Computed values

HSE06 gives Mg2 O4 Pt1 [#74] a calculated E_g (direct) of 2.90 eV. HSE06 predicts that stibnite Sb₂S₃ has a calculated E_g (direct) of 1.96 eV. In experiments on Sb2S3 (Pnma), the smallest direct gap is 1.72 eV (single crystal, optical absorption). HSE06 gives InSiS [R-3m] a calculated E_g (direct) of 1.66 eV. HSE06 gives Ag1 Ga1 Mg2 S4 [#31] a calculated E_g (direct) of 3.46 eV.